{"formula": "glassy In–Se (6 at.% In and 94 at.% Se)", "xc": "r2SCAN+rVV10", "remark": "a learned potential made the glass", "mass density [g/cm³]": 4.408, "Young's modulus E [GPa]": 13.7, "mean coordination number (MCN)": 2.20, "average distance between bonded atoms [angstrom]": 2.429, "formation energy E_f [eV atom⁻¹]": 0.00648}